- gas-phase silylation Ni(CH2CHCH2)Cp + Si2H6 → Ni(SiH3)Cp + SiH3CH2CHCH2: ωB97X-D3(BJ) interatomic distance R(Ni-Si) of the newly created bond in the first product 2.32 Å, BO_Mayer(Ni–Si) of the new bond in product 1 0.95, Hirshfeld charge of Ni in the first product 0.20 e, r_Si–C (new bond in product 2) 1.88 Å, Mayer bond order between the newly bonded Si and C atoms in the second product 1.03, Si Hirshfeld charge (product 2) 0.31 e